Sc2VRh5B2 (P4/mbm): theory against experiment

Lattice constant c. Calculations give 3.041 Å with r2SCAN. Measurements give 3.095 Å (298 K).

Lattice constant a. Calculations give 9.334 Å with r2SCAN. In the lab it is 9.278 Å (298 K).